tetragonal CuSe (space group P4/nmm) was studied in r2SCAN meta-GGA, where its ρ_calc equals 6.04 g cm⁻³, its cohesive energy per atom equals 3.34 eV/atom and its density of states at the Fermi level equals 0.71 per eV per atom. When CuSe (P63/mmc) is measured, the cohesive energy is 603 kJ/mol (heats of formation). When CuSe (klockmannite, P63/mmc) is measured, the density is 6.122 g/cm³ (298 K, X-ray density).

Within r2SCAN meta-GGA, hexagonal LiGeCl3 (space group P6_3) is found to have a ρ_calc of 2.51 g cm⁻³, a signed distance to the hull of all other phases (positive above) of 40 meV atom⁻¹ and a cohesive energy per atom of 3.21 eV/atom.

Within DFT (PBEsol), CeZr2O6 (space group Pca21) is found to have a ρ_calc of 6.48 g cm⁻³.

orthorhombic La3Si3F2 (space group Cmcm) was studied in DFT (PBEsol), where its ρ_calc equals 5.54 g cm⁻³ and its density of states at the Fermi level equals 0.40 per eV per atom.

SbBr3 (space group P31c) was studied in r2SCAN+D3, where its ρ_calc equals 4.16 g cm⁻³ and its signed distance to the hull of all other phases (positive above) equals 20 meV atom⁻¹. As measured, SbBr3 (phase not stated) has a density of 4.35 g/cm³ (298 K).

Within r2SCAN+rVV10, trigonal MgInN (space group P-3m1) is found to have a ρ_calc of 5.10 g cm⁻³, a signed distance to the hull of all other phases (positive above) of 143 meV atom⁻¹, a cohesive energy per atom of 3.51 eV/atom and a density of states at the Fermi level of 0.16 per eV per atom.

tetragonal LaNiAsN (space group P4/nmm) was studied in r2SCAN meta-GGA, where its ρ_calc equals 7.46 g cm⁻³, its cohesive energy per atom equals 5.08 eV/atom and its density of states at the Fermi level equals 0.332 per eV per atom.

orthorhombic Sr2PtGaGe2 (space group Imm2) was studied in r2SCAN+rVV10, where its ρ_calc equals 6.83 g cm⁻³, its signed distance to the hull of all other phases (positive above) equals 46 meV atom⁻¹, its cohesive energy per atom equals 4.30 eV/atom and its density of states at the Fermi level equals 0.38 per eV per atom.